Computed values

transition-state theory on HSE06-D3(BJ)//r2SCAN+rVV10 predicts that the reaction O-[C2H6ClSi]* + MoCl5 → O-MoCl4* + [C2H6ClSi]Cl at a full inhibitor layer of dichlorodimethylsilane (bound by SiMe2Cl2 + H* → SiC2H6Cl* + HCl; 2.8 per nm²) on amorphous SiO2 with 4.1 OH per nm² (1.45 nm² cell, gas at 10 Pa) (remark: not checked against measurements; an unconfirmed saddle; one patch of a glass that a learned potential made; the slab has a lower form; with estimated vibrations) has a lg(k/s⁻¹) for the reaction starting from the adsorbed state, 400 °C of -8.8.
transition-state theory on rev-vdW-DF2//r2SCAN+rVV10 predicts that the reaction [C2H3O2]* + HfCp2Me2 → Me* + [C2H3O2]Hf(C5H5)2Me (HfCp2Me2 = bis(cyclopentadienyl)dimethylhafnium) at a full inhibitor layer of acetic acid (bound by AcOH + NH2* → C2H3O2* + NH3; 4.3 per nm²) on amorphous Si3N4 with 4.3 NH2 and 4.3 NH per nm² (1.16 nm² cell, gas at 10 Pa) (remark: not checked against measurements; from a constrained structure, not a true saddle; its edge-sharing tetrahedra may be unusually reactive; one patch of a glass that a learned potential made; other bonds change too; the slab has a lower form; the true top may be higher; with estimated vibrations) has a lg(k/s⁻¹) for the reaction starting from the adsorbed state, 250 °C of -13.0.